Simulation summary

Cu2Y2B2CN [#99]
functional: DFT-r2SCAN
width of the energy range where the principal components of Re ε differ in sign: 0.00 eV
mean ε2 over 800–2500 nm (interband only, no Drude term): 23